{"formula": "tetragonal BaLaSbTe", "sg": "P4/mmm", "xc": "r2SCAN meta-GGA", "net spin moment [Bohr magnetons per atom]": 0.0}
{"formula": "tetragonal La2InH", "sg": "P4/nmm", "xc": "DFT-LDA", "net spin moment [Bohr magnetons per atom]": 0.0}
{"formula": "triclinic Cs4NaSn8TeI3Cl16", "sg": "P1", "xc": "HSEsol", "net spin moment [Bohr magnetons per atom]": 0.0}
{"formula": "monoclinic Sr18NiTi8O36", "sg": "C2/m", "xc": "r2SCAN meta-GGA", "net spin moment [Bohr magnetons per atom]": 0.0}